Simulation summary

r²SCAN gives the (210) facet of cubic perovskite BaNbO<sub>3</sub> a surface energy of 1.46 J/m2.
r²SCAN gives the (001) facet of anti-ThCr2Si2-type Er<sub>2</sub>BiO<sub>2</sub> a surface energy of 1.02 J/m2.